Simulation summary

DFT (r2SCAN) predicts that B on Ga's site at the threading mixed (a+c) dislocation in GaN (P63mc) (Burgers vector 1/3⟨11-23⟩, line along [0001], glide plane (1-100), lowest core structure found, one defect per 10.4 Å of line) (remark: this method missed its lab check in Si; may not be converged with the cell's size) has an E$_b$ to the dislocation (q = 0, E$_b$ > 0 attractive) of 2.53 eV.
DFT (r2SCAN) predicts that an In atom (neighbours O at 2.03, 2.06, 2.11, 2.18 and 2.28 Å; nearest metal Ga at 3.30 Å; 2.76 Å from the defect) at interstitial H (charge +1; as a hydroxyl; nearest metals In at 2.7 Å, Ga at 2.7 Å, In at 2.7 Å, In at 2.8 Å and In at 2.9 Å) in amorphous In-Ga-Zn oxide (In:Ga:Zn = 4:1:1) (remark: not checked against measurements; a learned potential made the glass; without the cell's charged background, about 0.2 eV higher per unit of positive charge; with the core hole its sign may differ) has an initial-state In 1s core-level binding energy shift relative to the In average in the defect-free film of 0.51 eV and an In 1s binding energy shift without final-state effects, relative to the same atom in the absence of the defect of 0.40 eV.
r2SCAN ΔSCF on r2SCAN+rVV10 geometries predicts that a Cl atom (in Cl5Si2; bonded to Si; accepting an H bond from O; Cl-Si 2.19 Å; one of 3 alike) of the adsorbed product of the step O-H* + Si2Cl6 → O-Si(SiCl3)Cl2* + HCl (SiCl3 = trichlorosilyl) on (0001)-oriented α-Al$_2$O$_3$ with its surface hydroxylated to 15.3 bridging OH per nm² (surface coverage 0.73 nm⁻²) (remark: its lab check passed, but had no case like this; the product may have lower forms) has a Cl 2p3/2 BE (vs. E$_{vac}$ of the adsorbate-free surface, one-point calibration to experiment) of 202.45 eV.
binary-encounter-Bethe (BEB) theory on Hartree-Fock orbitals with an ωB97M-V threshold predicts that gaseous TiHCl3 (name: trichlorohydridotitanium) (remark: not checked against measurements; Hartree-Fock's electronic state may differ from DFT's) has an electron-impact total ionization cross section (TICS) at 12 eV of 0.00335 Å², an electron-impact total ionization cross section (TICS) at 15 eV of 0.882 Å², an electron-impact total ionization cross section (TICS) at 20 eV of 4.06 Å², an electron-impact total ionization cross section (TICS) at 30 eV of 8.12 Å², an electron-impact total ionization cross section (TICS) at 50 eV of 11.4 Å² and an electron-impact total ionization cross section (TICS) at 70 eV of 12.1 Å².
r2SCAN+rVV10 gives single Pb atom on S-deficient freestanding monolayer 1H-WS$_2$, one S atom removed from the top surface (remark: this method missed its lab check) an adsorption energy at the most stable site, relative to the isolated atom (positive = bound) of 2.96 eV, an energy at the penetration transition state, referenced to the free atom of 5.83 eV, an adsorption energy at the most stable site relative to bulk Pb, negative if more stable than the bulk of 0.14 eV, an E$_f$ of the penetration transition state (μ_Pb = bulk Pb) of 8.93 eV, a most favorable site energy, adatom on the perfect sheet as reference of -2.01 eV and a ΔE$_{TS}$ for passing through the sheet (ref. adatom on pristine sheet) of 6.78 eV.
DFT (r2SCAN) predicts that interstitial Ta in monoclinic HfO2 (P21/c) (charge -1, atom: Ta with 6 O at 2.09 to 2.34 Å and 4 Hf at 2.61 to 2.85 Å, part of the defect) has a Ta Bader charge q (ground state) of 1.13 e.
scalar-relativistic ωB97M-V predicts that a two-atom system of uncharged Pd and Sn in free space (lowest electronic state found, head-on collision, vs. center-of-mass energy) (remark: not checked against measurements) has a distance of closest approach r$_0$ at E = 1 eV of 1.951 Å, a distance of closest approach r$_0$ at E = 3 eV of 1.864 Å, a distance of closest approach r$_0$ at E = 10 eV of 1.695 Å, a distance of closest approach r$_0$ at E = 30 eV of 1.485 Å, a distance of closest approach r$_0$ at E = 100 eV of 1.221 Å and a distance of closest approach r$_0$ at E = 300 eV of 0.966 Å.
DFT (r2SCAN) predicts that Cl migration by the interstitial mechanism in bixbyite In2O3 (Ia-3) (path: the lowest for long-range travel, charge +1) (remark: not checked against measurements) has a migration energy barrier of 1.41 eV.
rev-vdW-DF2 predicts that the surface ring cyclo[CH(CH$_2$CH$_3$)CH$_2$CH$_2$CH$_2$CH$_2$] on Si-terminated IrSi(011) (in the setting with b < a < c) has a change in zero-point vibrational energy (ZPVE) upon adsorption of -0.03 eV, a sum of net atomic Bader charges over the adsorbate of -0.03 e, an adsorbate-induced work function change, one adsorbate per 1.57 nm² of -0.25 eV and a highest-frequency harmonic mode of the adsorbate of 3001 cm-1.
scalar-relativistic ωB97M-V gives a two-atom system of uncharged B and Sn in free space (CM-frame energies, classical scattering off the repulsive wall of the lowest electronic state found) (remark: not checked against measurements) a transport cross section at 100 eV of 2.63 Å², a transport cross section at 300 eV of 1.47 Å², a transport cross section at 1000 eV of 0.684 Å² and a transport cross section at 3000 eV of 0.289 Å².
transition-state theory on rev-vdW-DF2//r2SCAN+rVV10 predicts that the reaction SiH3(NiPr2) → SiH2(NiPr2)* + H* (SiH3(NiPr2) = (diisopropylamino)silane) on clean (110) facet of Mo (1.12 nm² supercell, gas pressure 10 Pa) (remark: this method missed its lab check on sticking probabilities; an upper limit; no saddle was found) has a log10 of the site-normalized net reaction rate in s⁻¹ at 150 °C, with competing channels neglected of 4.3, a log10 of the site-normalized net reaction rate in s⁻¹ at 250 °C, with competing channels neglected of 4.3, a log10 of the site-normalized net reaction rate in s⁻¹ at 350 °C, with competing channels neglected of 4.3 and a log10 of the site-normalized net reaction rate in s⁻¹ at 450 °C, with competing channels neglected of 4.2.
r2SCAN+rVV10//rev-vdW-DF2 gives rhombohedral tungsten(VI) chloride (R$\bar{3}$) (remark: has imaginary modes; on a k-mesh that can miss the band edges) a theoretical energy band gap of 1.9 eV.
PBEsol ΔSCF on r2SCAN+rVV10 geometries predicts that a C atom (in C5MoO5; bonded to O and Mo, and to 3 Co of the surface; one of 2 alike) of reacted Mo(CO)6 (split into C5MoO5 (on Co) and CO (on Co)) on uncovered (0001) face of cobalt (surface coverage 1.19 nm⁻²) (remark: not checked against measurements; other products may be lower) has a chemical shift ΔE$_b$ of the C 1s photoelectron line after adding the work function of the surface without adsorbates, taking C attached to O and Mo in gas-phase Mo hexacarbonyl as zero of -2.97 eV.
rev-vdW-DF2 gives the reaction MoH2(Cp)* → MoH(Cp)* + H* on Si-terminated Mo3Si(110) a length of the breaking Mo-H bond in the transition state of 2.50 Å, a transition-state imaginary-mode wavenumber with immobile slab atoms, sign dropped of 186 cm-1, a net atomic Bader charges summed over the adsorbate in the transition state of -0.09 e and a ZPVE correction to the forward barrier height of -0.03 eV.
HSE06-D3(BJ)//r2SCAN+rVV10 gives the reaction O-H* + HfCl4 → O-HfCl3* + HCl at a full inhibitor layer of ethanol (bound by EtOH + OH* → C2H5O* + H2O; 4.1 per nm²), less one molecule per cell, on a-TiO$_2$ with a surface OH coverage of 4.1 per nm² (simulation cell cross-section 1.46 nm²) (remark: not checked against measurements; one patch of a glass that a learned potential made) an E(separated products) − E(separated reactants) of -0.81 eV.
ωB97M-V//ωB97X-D3(BJ) gives the gas-phase dissociation CF⁻ → C + F⁻ (remark: not checked against measurements) a 0 K dissociation energy of 2.86 eV.
PBE0-D3(BJ)/SMD//B3LYP-D4 gives In–N bond cleavage in In(OH)$_2$(H$_2$O)-NHIn(OH)$_2$(H$_2$O) (a cluster model of InN) by HF together with H$_3$O⁺ in aqueous solution (3 additional explicit water molecules, 1 M preassociated etchant, incoming ligand binds to the metal first) (remark: this method missed its lab check; the change with temperature is unreliable; the metal has fewer neighbors than in many solids, so may react far more easily than its film; the metal may hold too few waters; ωB97M-V's barriers on metals are below measured ones; forms with a further bridge, which can be much lower, were left out) a log₁₀(k$_{TST}$/s⁻¹) per bond (80 °C, [preassociated etchant] = 1 M) of 3.3.
DFT (r2SCAN) predicts that missing oxygen atom in amorphous In-Ga-Zn oxide with In, Ga and Zn in the atomic ratio 1:4:1 (averaged over O sites coordinated by 4 Ga) (remark: a learned potential made the glass; not checked against measurements) has a ΔE$_{site}$ relative to the average oxygen site (charge +2) of -0.51 eV.
PBE0-D3(BJ)//ωB97X-D3(BJ) gives gaseous InF3(NCMe) (name: (acetonitrile)trifluoroindium) (remark: not checked against measurements) an IP_vert of 11.97 eV, an adiabatic ionization potential of 11.11 eV, a vertical electron affinity (VEA) of 0.33 eV, an EA_ad (anion is a loosely bound fragment complex) of 1.99 eV and a VDE of the anion (dissociated into weakly bound fragments) of 4.25 eV.
harmonic transition-state theory on r2SCAN+rVV10//rev-vdW-DF2 predicts that the decomposition of adsorbed Mo(HBr)(NH) to adsorbed Mo(NH) and HBr over the Mo/N-terminated (001) surface of β-Mo$_2$N (remark: the same calculation in rev-vdW-DF2 missed its lab check on barriers; the program warned about an electronic state) has a log10(k$_{rev}$/s⁻¹) at 300 °C, per site at unit coverages of 11.2.
scalar-relativistic r2SCAN predicts that a two-atom system of uncharged S and Kr in free space (best candidate found for the electronic ground state) has a HOMO eigenvalue at an interatomic distance of 0.5 Å of -3.35 eV, a HOMO eigenvalue at an interatomic distance of 0.6 Å of -4.41 eV, a HOMO eigenvalue at an interatomic distance of 0.7 Å of -4.18 eV, a HOMO eigenvalue at an interatomic distance of 0.8 Å of -3.20 eV, a HOMO eigenvalue at an interatomic distance of 0.9 Å of -3.89 eV and a HOMO eigenvalue at an interatomic distance of 1 Å of -3.97 eV.
DFT (PBEsol) predicts that Cu_2 adsorbed on O-for-N substituted TiN(111) (the next N layer fully replaced by O) (lowest-energy structure found, unreacted with the surface) (remark: the same calculation in r2SCAN+rVV10 missed its lab check; an idealized termination) has a cluster binding energy per atom vs. separated adatoms on the surface (positive = bound) of -0.10 eV, a single-atom removal energy, referenced to an isolated adatom on the surface of -0.19 eV, an energy per atom relative to the bulk metal of 2.16 eV and a cluster binding energy per atom with respect to atoms in vacuum (> 0 if bound) of 1.91 eV.
r2SCAN+rVV10 predicts that a shorted FeCAP made of (001)-oriented Pca21 Hf$_{0.5}$Zr$_{0.5}$O$_2$ and Mo(110) electrodes (8 cation planes thick, ordered alloy, bcc Mo strained to fit the film, abrupt single-domain model, polarization counted from cubic fluorite, polarized from bottom to top, with one O vacancy between cation planes 2 and 3 from the bottom, on a site that is fourfold in the bulk, one per 79 Å², neutral cell, planes counted from the interface that the polarization points away from) (remark: not checked against measurements) has an average cation charge from Bader analysis in cation layer 7 of 2.66 e and an average cation charge from Bader analysis in cation layer 8 of 2.27 e.
r2SCAN+rVV10 gives a surface Ir atom (bonded to 9 Ir, and to B of the adsorbate; 0.1 Å above the adsorbate-free surface's top heavy atom) beside reacted BCl3 (split into BCl2 (on Ir) and Cl (on Ir)) on uncovered (111) face of iridium (surface coverage 0.98 nm⁻²) (remark: other products may be lower) a min. Ir-Ir bond distance of 2.69 Å, a largest bond length d(Ir–Ir) of 2.79 Å and a length of the Ir-B bond to the adsorbed species of 1.99 Å.